crystal; space group; system; functional; specific surface energy [J/m²]
La2HfO5; Pnma; (101) surface, ending in half a plane of O over Hf; DFT (r2SCAN); 0.96
Ru3Al2B2; Cmmm, No. 65; (111) slab, top layer B, then Ru; DFT (r2SCAN); 1.61
ZnMnSnF6; P-31c; (10-12) surface, ending in 2 F over F; r2SCAN+U; 0.27
MgCo2B2; I4/mmm, No. 139; (001) slab, top layer a half layer of Mg, then B; DFT (r2SCAN); 2.02
W6PCl17; C2, No. 5; (100) slab, top layer Cl, then 3 Cl; r2SCAN+U+rVV10; 0.15
Ag3SeF2; Immm; (010) surface, ending in Ag3SeF2 over Ag3SeF2; DFT (r2SCAN); 0.31
Nb5Mn4P4; I4/m, No. 87; (110) slab, top layer a half layer of Nb, then Nb and P; DFT (r2SCAN); 2.71
Ba3Tb2O5Cl2; I4/mmm, No. 139; (001) slab, top layer Cl, then Ba; DFT (r2SCAN); 0.18
La3Ni2In3; C2/m, No. 12; (001) slab, top layer a half layer of In, then La; DFT (r2SCAN); 0.89
SrLaAgTe3; Cmcm, No. 63; (011) slab, top layer Ag, then Te; r2SCAN+rVV10; 0.52
silver(II) fluorosulfate; P21/c, No. 14; (010) slab, top layer a half layer of F, then O, a half layer of O, S, S, O, O, 2 O (out of 3 O), a half layer of F and 2 Ag; DFT (r2SCAN); 0.20
RuGa3; P42/mnm, No. 136; (100) slab, top layer a half layer of Ga, then RuGa2; DFT (r2SCAN); 1.57
Sr3SiO5; P4/ncc; (100) surface, ending in Sr over O; DFT (r2SCAN); 1.01
NaTPB; I-42m, No. 121; (110) slab, top layer H, then C; r2SCAN+rVV10; 0.09
YNiO3; Pnma; (100) surface, ending in 2 O over Y; DFT (r2SCAN); 1.51
MgZnO2; P3m1; (11-20) surface, ending in MgZnO2 over MgZnO2; DFT (r2SCAN); 1.35
NiAs-type nickel bismuthide; -; (0001) slab, top layer a half layer of Ni, then Bi; DFT (r2SCAN); 1.07
lithium tetrachlorogallate; P21/c, No. 14; (001) slab, top layer 2 Cl, then Li; DFT (r2SCAN); 0.06
Zr5Pb3O; P63/mcm, No. 193; (11-22) slab, top layer Zr2Pb, then 2 Pb; DFT (r2SCAN); 1.16
Nd2BiN; P4/nmm, No. 129; (110) slab, top layer a half layer of Nd, then NdBiN; r2SCAN+rVV10; 0.92
MnGeO4; Cmmm; (100) surface, ending in O over MnGeO2; r2SCAN+U; 1.33
Heusler ScCu2Ga; Fm-3m, No. 225; (100) slab, top layer a half layer of Cu, then ScGa; DFT (r2SCAN); 1.70
MnFe(BO3)2; P-1, No. 2; (11-1) slab, top layer 2 O, then MnFeB2O2; r2SCAN+U; 0.74
CH3O3PSn; P21/c; (010) surface, ending in H over H and C; r2SCAN+rVV10; 0.11
BaCdSb2; I4/mmm, No. 139; (105) slab, top layer a half layer of Sb, then Cd; r2SCAN+rVV10; 0.57
perovskite YFO; -; (001) slab, top layer O, then 2 O and Y; r2SCAN+U; 1.49
CaHf2Rh3; P4/mmm, No. 123; (100) slab, top layer a half layer of CaHf2, then 3 Rh; DFT (r2SCAN); 2.07
La6Bi5Te; C2/m, No. 12; (131) slab, top layer La6Bi5Te, then La6Bi5Te; r2SCAN+rVV10; 0.64
Zr5Pb3Se; P63/mcm, No. 193; (10-10) slab, top layer Pb, then Zr; DFT (r2SCAN); 1.45
SrAgVO4; P21/m, No. 11; (101) slab, top layer O, then 3 O; DFT (r2SCAN); 0.42
CeRu2B2; Fddd; (001) surface, ending in Ru over CeB2; DFT (r2SCAN); 2.16
CrN2; P63/mmc; (10-10) surface, ending in Cr over 4 N; DFT (r2SCAN); 3.10